First-principles data

[BEEF-vdW] Mo5Pt3 [Cmmm]: electronic DOS in a window of about ±0.2 eV centered on the Fermi energy = 0.782 states/eV per atom
[r²SCAN] L12 TaRh3 [Pm-3m], under +4.5% shear between [110] and [001]: electronic DOS in a window of about ±0.2 eV centered on the Fermi energy = 0.494 states/eV per atom, average Fermi velocity = 5.547 10⁵ m/s, strain-induced change in total energy = 18.81 meV/atom, shear component of the stress tensor = 9.241 GPa
[PBEsol] Nb4InAlC2 [P-6m2]: electronic DOS in a window of about ±0.2 eV centered on the Fermi energy = 0.434 states/eV per atom, G_Hill = 114.3 GPa, Young's modulus (Voigt–Reuss–Hill average) = 282.9 GPa, C11 = 323.1 GPa, C12 = 88.45 GPa, C13 = 123.9 GPa
[r²SCAN] Sr2Au3Ge [R-3m], (0001) plane strained biaxially by +1.5%: electronic DOS in a window of about ±0.2 eV centered on the Fermi energy = 0.381 states/eV per atom, mean in-plane stress σ∥ (positive = tensile) = 1.663 GPa
[MS2] RbIr2As2 [I4/mmm]: electronic DOS in a window of about ±0.2 eV centered on the Fermi energy = 0.272 states/eV per atom
[LDA] HfMoS3Te [P3m1]: electronic DOS in a window of about ±0.2 eV centered on the Fermi energy = 0.328 states/eV per atom
[PBEsol+SOC] Ir5Rh3 [P4/mmm]: electronic DOS in a window of about ±0.2 eV centered on the Fermi energy = 1.024 states/eV per atom
[r²SCAN] TiAl3-type Pd3In [I4/mmm], under 7.5 GPa: electronic DOS in a window of about ±0.2 eV centered on the Fermi energy = 0.355 states/eV per atom, average Fermi velocity = 7.380 10⁵ m/s
[LDA] MgLuYAl [F-43m], on the lattice of MgLaYAl: electronic DOS in a window of about ±0.2 eV centered on the Fermi energy = 0.616 states/eV per atom, average Fermi velocity = 3.897 10⁵ m/s
[PBEsol] InAsO2 [R-3m]: electronic DOS in a window of about ±0.2 eV centered on the Fermi energy = 0.151 states/eV per atom, average Fermi velocity = 10.70 10⁵ m/s, G_Hill = 50.09 GPa, Young's modulus (Voigt–Reuss–Hill average) = 133.2 GPa, C11 = 180.5 GPa, C12 = 87.74 GPa
[r²SCAN] Rh3PdGa2 [P2/m]: electronic DOS in a window of about ±0.2 eV centered on the Fermi energy = 0.635 states/eV per atom
[r²SCAN] NbCuNi6 [Cmmm], -3% equibiaxial strain in (001), other strain components zero: electronic DOS in a window of about ±0.2 eV centered on the Fermi energy = 0.899 states/eV per atom, strain-induced change in total energy = 34.23 meV/atom, mean in-plane stress σ∥ (positive = tensile) = -17.48 GPa